LDA predicts that a (001)-oriented surface of MoW2Si6 in No. 21 (thickness t = 19.9 Å) (remark: doubtful: it includes the strain energy of another functional's geometry) has a surface energy of 2.40 J/m².
PBEsol gives a two-dimensional (2D) nanosheet of VCl3 a largest local spin magnetic moment μ_spin of 1.678 Bohr magnetons.